First-principles data

Compound; Space group; Method; Computed VBM–CBM gap [eV]
monoclinic Ag2Mn3V3O12; C2/c; hybrid DFT (HSE06); 1.20